r2SCAN+D3(BJ) gives Na₈Ti₃SnO₁₂ [C2, #5] (remark: doubtful: it includes the strain energy of another functional's geometry) an alloy formation enthalpy from the C2/c parent compounds Na₂TiO₃ and Na₂SnO₃ of 14.66 meV/atom.